Simulation summary

When Ga₅N₂As₃ in R3m is calculated with optB88-vdW, the density of states within about 0.2 eV of the Fermi energy is 0.123 states/eV per atom.
When Li2MgGeSe4 in I-4 is calculated with WC, the V/N is 24.3 Å³/atom.
We ran DFT-HSE06 on Ba₃SnO₄ (barium tin oxide) in I4/mmm (remark: without LO-TO splitting) and found that its highest-frequency Γ mode without LO–TO splitting is 509 1/cm.
When Al₇NP₆ in I-4m2 is calculated with DFT (LDA) (remark: doubtful), the conduction-band effective mass is 0.42 m_e.
In experiments on InSe (rhombohedral, R3m) at ambient pressure, a = 4.015 Å and the density is 5.59 g/cm³. When rhombohedral InSe (4.5 GPa) is calculated with r²SCAN+D3(BJ), the cell parameter a is 3.910 Å, the c-axis lattice parameter is 23.93 Å, the ρ is 6.093 g/cm3, the average nearest-neighbour interatomic distance is 2.600 Å, the shortest Se nearest-neighbour distance is 2.599 Å and the distance from Se to its farthest first-shell neighbor is 2.602 Å.
When the Co-Cu-Sn compound CoCuSn₄ in P4/mmm is calculated with PBEsol+DMFT, the highest long-lived on-site d-electron moment in the paramagnetic (PM) phase is 0.172 Bohr magnetons, the largest instantaneous d-shell magnetic moment is 1.355 Bohr magnetons and the m*/m_band is 1.213.
We ran HSE06+D3(BJ) on BiSbTe5 in Cm and found that its computed electronic band gap is 0.56 eV.
We ran optPBE-vdW on Hf₂Zr₂Se₅Te₃ in Pm and found that its density of states within about 0.4 eV of the Fermi energy is 0.208 states/eV per atom.
When TiMo₂GaC₂ (titanium molybdenum gallium carbide) in P6₃/mmc is calculated with DFT (LDA), the density of states within about 0.4 eV of the Fermi energy is 0.426 states/eV per atom.
When LaRu2Si2B in P4/mmm is calculated with SCAN, the V/N is 15.4 Å³/atom.
When C₄Nb₅Mo₃ in Cm is calculated with DFT-r2SCAN, the ρ is 8.227 g/cm3, the average nearest-neighbour interatomic distance is 2.145 Å, the cell parameter a is 10.76 Å, the b lattice parameter is 6.222 Å, the c-axis lattice parameter is 4.827 Å and the conventional unit cell angle β is 90.37 deg.
We ran mBEEF on SrSnTe₂ (strontium tin telluride) in R-3m and found that its V/N is 35.7 Å³/atom.
When Sn₃Ge₂C in I-4m2 (under uniaxial strain of +1% in the [001] direction) is calculated with PET-OMAD-S (machine-learned potential), the V/N is 23.8 Å³/atom.
When LaN (lanthanum nitride) in I-43m (fixed LaO cell) is calculated with SOGGA, the computed minimum direct band gap is 0.747 eV.
We ran r²SCAN+SOC on the Zn-Au-Al compound ZnAu₂Al in P4/mmm (fixed MgAu₂Al cell) and found that its density of states within about 0.2 eV of the Fermi energy is 0.229 states/eV per atom and its average vF is 12.82 10⁵ m/s.
We ran PET-OMat-S (machine-learned potential) on Ba3SrCd2S6 in Cm and found that its lowest optical phonon frequency at Γ (imaginary shown as negative) is 34.99 1/cm.
We ran PET-OMat-S (machine-learned potential) on GaBNP in P3m1 (-3.6% (0001) biaxial strain) and found that its E(ε) − E(0) is 39.78 meV/atom and its average in-plane stress (σxx + σyy)/2 (tensile > 0) is -15.33 GPa.
When GaBrI2 in P-1 (at 4 GPa) is calculated with MS-PBEl, the computed electronic band gap is 1.77 eV.
We ran MACE-MPA-0 (machine-learned potential) on InAlWO₆ (indium aluminum tungsten oxide) in P-31c and found that its lowest optical phonon frequency at Γ (imaginary shown as negative) is 90.98 1/cm.
When the Fe-Ir compound FeIr₃ in P4/mmm is calculated with OFR2, the V/N is 13.6 Å³/atom.
When Ag₂ZnSiO₄ in I-42m is calculated with MACE-MPA-0 (machine-learned potential), the bulk modulus B is 103 GPa.
When LiZnSBr in P3m1 is calculated with PET-OMat-S (machine-learned potential), the formation enthalpy is -1.18 eV atom⁻¹.
We ran DFT (LDA) on Al₂GaB₂P₅ in Cm and found that its formation enthalpy is -0.35 eV atom⁻¹.
We ran DFT-PBEsol on Cd2GeO4 in C2/m (on the lattice of Cd2HfO4) and found that its lowest optical phonon frequency at Γ (imaginary shown as negative) is -51.26 1/cm.
When HfPtSSe₃ in Pm is calculated with HSE12s, the computed electronic band gap is 0.84 eV.
When InGaZnO₄ (indium gallium zinc oxide) in R3m (under uniaxial strain of -3% in the [11-20] direction) is calculated with optB88-vdW, the E(ε) − E(0) is 5.362 meV/atom and the uniaxial stress (tension positive) is -4.732 GPa.
We ran rVV10 on HgPtCl6 in C2/m (+1.5% uniaxial strain along [001]) (remark: without LO-TO splitting) and found that its highest-frequency Γ mode without LO–TO splitting is 308 1/cm.
We ran DFT-r2SCAN on the Mn-Fe-Zn compound MnFe₂Zn₄ in R-3m and found that its total magnetic moment per atom is 1.16 Bohr magnetons per atom.
We ran AM05 on Cu₂Si (copper silicide) in R-3m and found that its density of states within about 0.2 eV of the Fermi energy is 0.257 states/eV per atom.
We ran DFT-PBEsol on Ga₂BAs₃ in P3m1 and found that its cell parameter a is 3.797 Å, its c-axis lattice parameter is 9.415 Å, its ρ is 5.296 g/cm3 and its average nearest-neighbour interatomic distance is 2.259 Å.
We ran DFT-HSE06 on LuScCu₂O₄ (lutetium scandium copper oxide) in P-3m1 and found that its computed electronic band gap is 3.81 eV.
We ran PET-MAD-S 1.6 (machine-learned potential) on SrAgGaGe₂ (strontium silver gallium germanide) in I-4m2 and found that its formation enthalpy is -0.37 eV atom⁻¹.